{"formula": "the gas-phase dissociative electron attachment e⁻ + CHF2CHF → CHF=CHF + F⁻", "case": "parent molecule: 1,2,2-trifluoroethyl radical", "xc": "CCSD(T)//ωB97X-D3(BJ)", "remark": "not checked against measurements", "thermodynamic threshold energy at 0 K [eV]": -1.00}
{"formula": "gas-phase dissociative ionization e⁻ + Rh(Me-amd)(cod) → Rh(Me-amd) + cod⁺ + 2 e⁻", "case": "Me-amd: N,N'-dimethylacetamidinato, cod: 1,5-cyclooctadiene", "xc": "r2SCAN-D4//ωB97X-D3(BJ)", "remark": "not checked against measurements; a ground state's spin is unsure", "thermodynamic threshold energy at 0 K [eV]": 12.39}
{"formula": "gas-phase dipolar dissociation e⁻ + W(CO)4 → W(CO)3⁻ + CO⁺ + e⁻", "xc": "r2SCAN-D4//ωB97X-D3(BJ)", "remark": "not checked against measurements", "thermodynamic threshold energy at 0 K [eV]": 14.05}
{"formula": "the gas-phase dissociative ionization e⁻ + InMe(OMe)2 → InMe(OMe)⁺ + OCH3 + 2 e⁻", "xc": "CCSD(T)//ωB97X-D3(BJ)", "remark": "not checked against measurements", "thermodynamic threshold energy at 0 K [eV]": 9.79}